* trigonal BaYbP<sub>2</sub>O<sub>6</sub> (No. 149): r2SCAN+rVV10 magnetic moment per atom 0.00 Bohr magnetons per atom
* orthorhombic Ti<sub>5</sub>V<sub>2</sub>B<sub>12</sub> (No. 71): r2SCAN meta-GGA magnetic moment per atom 0.00 Bohr magnetons per atom
* Hf2NiBe3 (R-3m): r2SCAN meta-GGA magnetic moment per atom 0.11 Bohr magnetons per atom
* tetragonal Ca<sub>2</sub>Mn<sub>5</sub>Sn<sub>3</sub> (No. 139): r2SCAN meta-GGA (remark: the magnetic order is undecided) magnetic moment per atom 0.00 Bohr magnetons per atom
* orthorhombic CsMgAuS<sub>2</sub> (No. 67): r2SCAN meta-GGA magnetic moment per atom 0.00 Bohr magnetons per atom
* W3Ni3BP2 (P-6): r2SCAN meta-GGA magnetic moment per atom 0.00 Bohr magnetons per atom
* TlCuO (I-4m2): r2SCAN+rVV10 magnetic moment per atom 0.00 Bohr magnetons per atom
* ScRhTe (Pnma): GGA-PBE magnetic moment per atom 0.00 Bohr magnetons per atom
* AlCl3O2S (P-1): r2SCAN+D4 magnetic moment per atom 0.00 Bohr magnetons per atom
* NiMnVO5 (C2/c): r2SCAN meta-GGA magnetic moment per atom 0.25 Bohr magnetons per atom
* tetragonal GdB<sub>9</sub> (No. 123): r2SCAN meta-GGA magnetic moment per atom 0.70 Bohr magnetons per atom
* trigonal K<sub>2</sub>Ni<sub>3</sub>F<sub>9</sub> (No. 164): r2SCAN+U magnetic moment per atom 0.36 Bohr magnetons per atom